{"compound": "Sc5TeSe5", "space_group": "No. 2", "system": "neutral Se monovacancy (site 1 of 3), 33-site supercell", "method": "r2SCAN meta-GGA", "density of electronic states g(E) within roughly 0.4 eV on either side of the Fermi level [states/eV per atom]": 0.565}
{"compound": "Ir2TaMg", "space_group": "No. 123", "method": "r2SCAN+rVV10", "density of electronic states g(E) within roughly 0.2 eV on either side of the Fermi level [states/eV per atom]": 0.509, "average Fermi velocity [10⁵ m/s]": 6.194}
{"compound": "AgSe2O5", "space_group": "No. 2", "system": "neutral Se monovacancy (site 2 of 2), pure-element reservoirs, 32-atom supercell", "method": "rVV10", "defect formation energy [eV]": 3.66}
{"compound": "LiNbO3-type TiZnO3", "space_group": "No. 161", "system": "Mn substituting for Zn, 25% Mn-doped", "method": "HSE06 hybrid DFT", "theoretical maximum bandgap in the neighbourhood of the Fermi energy [eV]": 3.015, "theoretical energy gap between occupied and unoccupied states [eV]": 3.015, "M_tot per cell [Bohr magnetons]": 5, "highest spin magnetic moment among all atomic sites [Bohr magnetons]": 4.526, "experiment": "undoped TiZnO3 (R-3): band gap 3.1 eV"}
{"compound": "Cd3MgS3Te", "space_group": "No. 8", "system": "neutral Cd monovacancy (site 4 of 6), pure-element reservoirs, 32-atom supercell", "method": "r2SCAN meta-GGA", "defect formation energy [eV]": 2.61}
{"compound": "AgCu2", "space_group": "Fd-3m", "system": "neutral Cu-on-Ag antisite, 48-atom cell", "method": "r2SCAN meta-GGA", "density of electronic states g(E) within roughly 0.4 eV on either side of the Fermi level [states/eV per atom]": 0.279}
{"compound": "Ru4VHf5", "space_group": "No. 123", "method": "HISS", "remark": "not the ground state; doubtful", "density of electronic states g(E) within roughly 0.2 eV on either side of the Fermi level [states/eV per atom]": 0.355}
{"compound": "Al3Ta2Hf4C3", "space_group": "No. 15", "system": "neutral Al monovacancy (site 1 of 2), pure-element reservoirs, 24-atom supercell", "method": "HSE06 hybrid DFT", "remark": "doubtful: it includes the strain energy of another functional's geometry", "defect formation energy [eV]": 3.31}